Computed values

rhombohedral GaIn6P7 (space group R3m, No. 160) was studied in DFT-r2SCAN, where its hole mass (harmonic mean over directions) equals 0.187 m_e.
monoclinic NbW2Mo3 (space group C2/m, No. 12) ((010) biaxial strain, ε∥ = +1.6%, ε⊥ = 0) was studied in DFT-r2SCAN, where its density of states within about 0.2 eV of the Fermi level equals 0.440 states/eV per atom, its energy relative to the unstrained cell equals 14.75 meV/atom and its mean in-plane stress, positive in tension equals 9.114 GPa.
Within PET-OMat-S (machine-learned potential), orthorhombic MnCoB2 (space group Pmn2_1, No. 31) (remark: without LO-TO splitting) is found to have a highest zone-center phonon frequency of 728 cm⁻¹.
linnaeite (tricobalt tetrasulfide) was studied in SCAN, where its density of states within about 0.4 eV of the Fermi level equals 0.680 states/eV per atom.
trigonal Ta3C2Si (space group P-3m1, No. 164) was studied in AM05, where its computed band gap equals 0.0 eV.
When SrTaNO2 (I4/mcm) is measured, the optical gap is 2.2 eV (perovskite, diffuse reflectance). perovskite SrTaNO2 (space group I4/mcm, No. 140) was studied in DFT-r2SCAN, where its computed smallest direct gap equals 1.208 eV.
monoclinic MoV3Se8 (space group C2/m, No. 12) (-1.6% (001) biaxial strain) was studied in DFT (LDA), where its net magnetic moment equals 0.2 μB per atom.
tetragonal Sr2ZrNbO6 (space group P4/mmm, No. 123) was studied in DFT-PBEsol, where its volume equals 14 Å³ per atom.
monoclinic GeSiO4 (space group P2/c, No. 13) (+2% (001) biaxial strain) was studied in HSE06@PBE, where its computed smallest direct gap equals 4.406 eV.
rhombohedral BaNb3O6 (space group R3m, No. 160) (under uniaxial strain of +1% in the [0001] direction) was studied in PET-OMat-S (machine-learned potential), where its energy relative to the unstrained cell equals 1.027 meV/atom and its uniaxial stress, positive in tension equals 2.439 GPa.
tetragonal CsPbBr2Cl (space group P4/mmm, No. 123) was studied in DFT-r2SCAN, where its volume equals 40 Å³ per atom.
rhombohedral AsMn2SbO6 (space group R3m, No. 160) (+3% (0001) biaxial strain) was studied in PET-OMat-S (machine-learned potential), where its volume equals 14 Å³ per atom.
Within DFT-PBEsol, tetragonal Ni2BiBr (space group P-4m2, No. 115) is found to have a lowest optical phonon at the zone centre (negative if imaginary) of 60.13 cm⁻¹.
monoclinic Ta3BiN4O4 (space group Cm, No. 8) was studied in DFT-r2SCAN (remark: doubtful), where its mean electron effective mass equals 2.04 electron masses.
Within SevenNet-0 (machine-learned potential), monoclinic Tl2SnGeCl6 (space group Pm, No. 6) is found to have a volume of 33 Å³ per atom.
orthorhombic Ta3NbC4 (space group Pmmm, No. 47) (under uniaxial strain of +0.75% in the [001] direction) was studied in PET-MAD-S 1.6 (machine-learned potential), where its energy relative to the unstrained cell equals 0.493 meV/atom and its uniaxial stress, positive in tension equals 1.970 GPa.